DFT results

Compound  Case  Functional  Mean length of the bonds involved in the stretch [Å]
α-cristobalite SiO₂(101) with a single-silanol density of 4.9 nm⁻²  band of the O-H stretch of hydrogen-bonded OH bonded to Si (2 modes per cell) at the reacting site before the step Hf-O-H* + SiH(NMe2)3 → Hf-O-SiH(NMe2)2* + HNMe2 (earlier: HfCl4 binds at O-H and loses Cl as HCl, then H2O replaces the grafted group's Cl with OH, releasing HCl (three times)), 1.6 nm² cell  rev-vdW-DF2  0.995